DFT (r2SCAN) gives the Au-Sn compound Au6Sn5 (C2/c) ((001)-plane biaxial strain: -0.75%) a maximum first-shell bond length around tin of 3.155 angstrom and an out-of-plane strain ε⊥ for the (001) orientation of -0.639 %.
DFT (r2SCAN) gives α-PbO2-type SnO2 ((100)-plane biaxial strain: -3%) a maximum first-shell bond length around tin of 2.108 angstrom and an out-of-plane strain ε⊥ for the (100) orientation of 3.466 %.
DFT (r2SCAN) predicts that Ir2SnPb7 (Cm) (+1% biaxial strain in the (001) plane) has a maximum first-shell bond length around tin of 2.722 angstrom and an out-of-plane strain ε⊥ for the (001) orientation of -0.674 %.
r²SCAN+D3(BJ) gives Hf2Ti2SnS10 (hafnium titanium tin sulfide) (C2/m) (under an applied pressure of 4 GPa) a maximum first-shell bond length around tin of 2.560 angstrom and a volume strain εV of -8.259 %.
r²SCAN+D3(BJ) predicts that ZrTaSnS6 (zirconium tantalum tin sulfide) (Cm) ((001)-plane biaxial strain: -1%) has a maximum first-shell bond length around tin of 2.643 angstrom and an out-of-plane strain ε⊥ for the (001) orientation of 0.690 %.
DFT (r2SCAN) predicts that the Nb-Sn compound NbSn2 (Fddd) (under an applied pressure of 4 GPa) has a maximum first-shell bond length around tin of 3.612 angstrom and a volume strain εV of -3.472 %.
DFT (r2SCAN) predicts that Cd2SnHg3Te6 (Cm) (at 2 GPa) has a maximum first-shell bond length around tin of 3.069 angstrom and a volume strain εV of -3.592 %.
r²SCAN+rVV10 gives TaSn2PtS8 (tantalum tin platinum sulfide) (P2/m) ((001)-plane biaxial strain: +1%) a maximum first-shell bond length around tin of 2.565 angstrom and an out-of-plane strain ε⊥ for the (001) orientation of -0.893 %.
r²SCAN+rVV10 gives β-SnS (Cmcm) (-1.6% uniaxial strain along [010]) a maximum first-shell bond length around tin of 2.895 angstrom and a mean lateral strain ε_lat of 0.159 %.
DFT (PBEsol) gives Mn3Sn2 (Pnma) (-0.75% biaxial strain in the (001) plane) a maximum first-shell bond length around tin of 3.145 angstrom and an out-of-plane strain ε⊥ for the (001) orientation of 0.525 %.
DFT (r2SCAN) predicts that Rh7Sn3 (C2/m) (-3% uniaxial strain along [010]) has a maximum first-shell bond length around tin of 3.167 angstrom and a mean lateral strain ε_lat of 1.181 %.
DFT (r2SCAN) gives Sn4GeSiC2 (Pm) (under an applied pressure of 2 GPa) a maximum first-shell bond length around tin of 2.838 angstrom and a volume strain εV of -3.348 %.
DFT (r2SCAN) gives the Cu-Sn compound Cu7Sn3 (C2/m) (uniaxial strain ∥ [001]: +1.5%) a maximum first-shell bond length around tin of 3.068 angstrom and a mean lateral strain ε_lat of -0.761 %.
DFT (r2SCAN) gives the Pd-Au-Ag-Sn compound PdAuAg2Sn6 (P2) (uniaxial strain ∥ [100]: -1.6%) a maximum first-shell bond length around tin of 3.462 angstrom and a mean lateral strain ε_lat of 0.676 %.
DFT (r2SCAN) predicts that the Ti-W-Sn compound Ti2WSn (Cmcm) has a maximum first-shell bond length around tin of 3.156 angstrom.
r²SCAN+rVV10 predicts that SnC2O4 (C2/c) ((001)-plane biaxial strain: -1%) has a maximum first-shell bond length around tin of 2.378 angstrom and an out-of-plane strain ε⊥ for the (001) orientation of 0.671 %.